DFT results

Q: What does MS2 give for ordered CdSi0.5Ge0.5N2 (No. 156) (superlattice, 2/2 stacking)?
A: The computed band gap is 0.0 eV.

Q: What does rSCAN give for the Nb-In-Pt compound Nb6InPt (No. 115) (superlattice, 2/2 stacking)?
A: The electronic density of states near the Fermi level (within about 0.4 eV) is 0.969 states/eV per atom.